Calculated properties

HSE06 with spin-orbit coupling predicts that K8Bi2Te (Immm) has a band gap by HSE06 with spin-orbit coupling of 0.26 eV and an inversion energy by HSE06 (negative if inverted) of 0.33 eV.
HSE06 with spin-orbit coupling gives Ag4SnSe5 (I4/m) a band gap by HSE06 with spin-orbit coupling of 0.00 eV and a topological band gap by HSE06 of 0.00 eV.
HSE06 with spin-orbit coupling gives RbTe (P6_3/mmc) a band gap by HSE06 with spin-orbit coupling of 0.00 eV and a topological band gap by HSE06 of 0.00 eV.